| compound | space group | system | theory | remark | result |
|---|---|---|---|---|---|
| V7Co | Im-3m, No. 229 | Mo replacing vanadium (Mo_V) (next to 8 V), 1/28 substitution | optB88-vdW | - | density of states within about 0.4 eV of the Fermi level 1.292 states/eV per atom |
| MgSc3Fe2(110) surface | P4/mmm, No. 123 | 11.0 Å slab | DFT (r2SCAN) | doubtful: a missing or small moment may come from starting with too little spin, or none | surface energy 0.99 J/m2 |
| Rb2PBr5 | - | thin film exposing the (100) face, approximately 12 Å thick, indexed in the unit cell of the ordered structure | hybrid DFT (HSE06) | - | ionization potential 6.20 eV |
| PtPdNi6 | P4/mmm, No. 123 | In replacing Pd (InPd), 1/4 substitution | DFT (r2SCAN) | - | substitution energy -0.16 eV |
| Al2Se3 | I41md | neutral Al vacancy, 30-atom cell | DFT (r2SCAN) | - | mean outward shift of the defect site's first shell of neighbours -0.326 Å; largest shift of a host atom 1.037 Å |
| orthorhombic PtSi | Pnma, No. 62 | - | M11-L | - | density of states within about 0.4 eV of the Fermi level 0.247 states/eV per atom |
| Fe2Ir2Mn2AlGa | P-4m2 | - | hybrid DFT (HSE06) | - | density of states within about 0.4 eV of the Fermi level 0.327 states/eV per atom; spin polarisation near the Fermi level -4.54 %; largest spin moment on one atom 4.209 μB |
| TiAlV2C4(010) surface | C2/m, No. 12 | 7.4 Å slab | DFT-LDA | - | work function 4.67 eV |
| TiW2Mn(100) surface | P4/nmm, No. 129 | 8.6 Å slab | DFT (r2SCAN) | doubtful: a missing or small moment may come from starting with too little spin, or none | work function 4.70 eV |
| Lu2GeSiO7 | Cm, No. 8 | neutral interstitial H (H_i), 33-atom supercell | PBEsol+D3(BJ) | - | net spin moment of the cell 1 μB; largest spin moment on one atom 0.327 μB |
| CuBC4N4 | P-43m, No. 215 | Hf replacing Cu (HfCu), 1/4 substitution | DFT (r2SCAN) | - | net spin moment of the cell 1 μB; largest spin moment on one atom 0.215 μB |
| Cd2SeTe | I-42d | - | hybrid DFT (HSE06) | - | volume 32.0 Å³/atom |